Simulation summary

gaseous W(NH2)5 by PBE0-D3(BJ) → min. d(W-N) (central atom–ligand) 1.945 Å, d_max(W-N), center to ligand 1.983 Å, IAO charge on the central W 1.64 e, QTAIM charge on the central W 2.61 e
gaseous W(NMe2)5 by PBE0-D3(BJ) → min. d(W-N) (central atom–ligand) 1.958 Å, d_max(W-N), center to ligand 2.019 Å, IAO charge on the central W 1.49 e, QTAIM charge on the central W 2.45 e